Calculated properties

Formula  Space group  System  Theory  Remark  Result
Ca₃SnSe₄  -  (110) surface slab, about 12 Å thick ({100} on the underlying cubic axes), with Zn for the outermost Ca  hybrid DFT (HSE06)  -  electron affinity 4.99 eV
ZrTi₅(10-10) slab  P-62m, no. 189  13.3 Å film  BEEF-vdW  -  work function 3.41 eV
Sr₂PbGe₂(100) slab  Cmmm, no. 65  8.1 Å film  DFT-PBEsol  -  work function 3.23 eV
Mg2CdZn2Se5  R3m  (11-20) surface, 6.2 Å film  DFT-PBEsol  -  surface energy 0.44 J/m²
HfPt₂S₆  R-3, no. 148  two-dimensional (2D) nanosheet, 1 layer  HSE06+D3  -  cleavage energy 0.27 J/m²
HfZrCuSi₄  -  (001) surface slab, about 7 Å thick (on the ordered crystal's own axes), with Zn for the outermost Cu  DFT-PBEsol  -  work function 4.42 eV
RhAgTe₄  P2/m, no. 10  Cu substitutional on Ag, 1 in 4  DFT (LDA)  doubtful: it includes the strain energy of another functional's geometry  substitution energy 0.12 eV
LaSnSe  P4/nmm  (100) surface, 12.5 Å film  BEEF-vdW  -  density of states within about 0.2 eV of the Fermi level 0.602 states/eV per atom
HfTiV₃Mo₂  C2/m, no. 12  -  hybrid DFT (HSE06)  doubtful: the reference from which the result counts may be unsound  energy of mixing from Ti2V3Mo2 and Hf2V3Mo2 in the R-3m structure 11.75 meV/atom
CoNiCuAl3  P4mm  -  PBEsol+SOC  -  magnetic moment 0.06 μB per atom
BaRh₂In(10-10) slab  R-3m, no. 166  8.0 Å film  PET-OMat-S (machine-learned potential)  -  surface energy 1.01 J/m²
Ta₈AgAu₃  P1, no. 1  -  PET-OMat-S (machine-learned potential)  -  shear modulus (Hill average) 47.30 GPa; Young's modulus (Hill average) 129.6 GPa; highest zone-centre vibration of the computed cell 171.7 cm⁻¹; energy of mixing from Ta2Au and Ta2Ag in the C2/m structure -1.547 meV/atom; Poisson's ratio (Hill average) 0.370; longitudinal speed of sound in a polycrystal 3.730 km/s
BaPd₂Ga(100) slab  Pmmn, no. 59  8.7 Å film  DFT (r2SCAN)  -  surface energy 0.88 J/m²
Cd₂ZnSeTe₂(100) slab  Cmc2₁, no. 36  13.2 Å film  rMS-RPBEl  -  electron affinity 3.72 eV
CrRh2  Cmcm  (010) surface, 13.7 Å film  DFT (LDA)  -  density of states within about 0.2 eV of the Fermi level 1.370 states/eV per atom
Sn₂CN₂O  Pccn, no. 56  -  r²SCAN-L  -  calculated widest gap near the Fermi level 1.481 eV; calculated gap between filled and empty levels 1.481 eV
KLiHgF₆  P312, no. 149  -  DFT (r2SCAN)  doubtful: the average over energy may be far from the value at the Fermi level itself, and can even change the other way  density of states within about 0.4 eV of the Fermi level 0.609 states/eV per atom
RuWPt₄Al₈  C2/m, no. 12  -  DFT-PBEsol  -  volume 15.3 Å³ per atom
TiTa₂Se₄  C2/m, no. 12  -  DFT-PBEsol  -  magnetic moment 0.15 μB per atom
Ga2Te5  I4/m  Hf substituting for Ga, 1 in 8  PET-MAD-S 1.6 (machine-learned potential)  -  substitution energy -0.42 eV
NbSe2Cl2  P-1  Mo substituting for Nb, 1 in 6  DFT (LDA)  -  net spin moment of the cell 1 μB; largest spin moment on one atom 0.833 μB
Zr₃FeN  Cmcm, no. 63  -  SG4  -  density of states within about 0.2 eV of the Fermi level 0.775 states/eV per atom
Co₃Si(100) slab  Pmmn, no. 59  7.9 Å film  DFT-PBEsol  -  density of states within about 0.2 eV of the Fermi level 1.176 states/eV per atom; spin polarisation near the Fermi level -56.09 %; largest spin moment on one atom 1.341 μB
Mo3S3I  R-3  neutral I vacancy, 28-atom cell, from the pure elements  r²SCAN+SOC  doubtful: it includes the strain energy of another functional's geometry  formation energy 2.72 eV
Hf₂N₂Se  Immm, no. 71  -  DFT (r2SCAN)  -  hole mass (harmonic mean over directions) 0.392 m_e
BaSrAu₄(100) slab  Immm, no. 71  9.5 Å film  hybrid DFT (HSE06)  doubtful: it includes the strain energy of another functional's geometry  surface energy 0.67 J/m²
ZnCd₃Se₄  P-43m, no. 215  -  DFT (r2SCAN)  -  calculated widest gap near the Fermi level 1.166 eV; calculated gap between filled and empty levels 1.166 eV
Zr₃O  P6₃22, no. 182  Br substitutional on O, 1 in 6  SevenNet-l3i5 (machine-learned potential)  -  substitution energy 4.79 eV
Mo₃MnAl₂C₂(11-20) slab  P3m1, no. 156  4.4 Å film  HISS  doubtful  work function 3.97 eV
VCo₂Ga₃  P4/mmm, no. 123  neutral Co on the vanadium site, 24-atom cell, from the pure elements  DFT (r2SCAN)  doubtful  formation energy 0.26 eV
SrPb₂O₂Cl₂  C2/m, no. 12  -  DFT (LDA)  -  volume 22.5 Å³ per atom
PbFCl-type BaFI  -  neutral vacant I site, 24-atom cell  DFT-PBEsol  doubtful  net spin moment of the cell 1 μB